Q: What does r2SCAN meta-GGA give for an O atom (bonded to 3 In at 2.13 to 2.16 Å) in low-density amorphous structure of InGaZnO4 at 5.24 grams per cubic centimetre (defect-free, quenched sample 2) (remark: such values missed their lab check; a learned potential made the glass)?
A: The ¹⁷O NMR quadrupolar coupling parameter C_Q is 1.96 MHz and the electric field gradient asymmetry parameter is 0.15.